Calculated properties

compound & symmetry & functional & remark & enthalpy of mixing ΔH$_{mix}$ from the P$\bar{6}$m2 end members ZrRhGa and ZrRhIn [meV/atom] \\
\hline
Zr4Rh4In3Ga & Imm2 & LDA & doubtful: it includes the strain energy of another functional's geometry & 9.510 \\